optPBE-vdW run on C18H10F3NO6S4 (P-1) finished: hole mass (harmonic mean over directions) = 7.210 m_e
PBE0-1/3 run on B8AsP3Sb4 (C2) finished: theoretical band gap = 2.64 eV
OFR2 run on BaIr (R-3m) finished: energy of formation = -0.27 eV per atom
HSE06 run on RhC6N6H3 (P-31m), +2.4% biaxial strain parallel to (0001), zero out-of-plane strain finished: theoretical band gap = 6.82 eV
r2SCAN+rVV10 run on h-boron nitride, under biaxial strain of -1.5% in the (0001) plane finished: strain normal to the (0001) plane = -0.322 %
LDA run on Sr4ZnCdPb4O2S12 (P-4) (remark: doubtful: it includes the strain energy of another functional's geometry) finished: energy of formation = -1.07 eV per atom
TASK run on wurtzite gallium arsenide finished: mean electron mass = 0.08 electron masses [expt.: GaAs (zinc blende, F-43m): electron mass = 0.067 m_e (0 K)]
PBEsol run on B19 TiPt (Pmma), under biaxial strain of -2% in the (100) plane finished: density of states within about 0.2 eV of the Fermi level = 0.900 states/eV per atom, mean Fermi velocity = 3.795 10⁵ m/s, energy relative to the unstrained cell = 15.83 meV/atom, mean in-plane stress, positive in tension = -8.586 GPa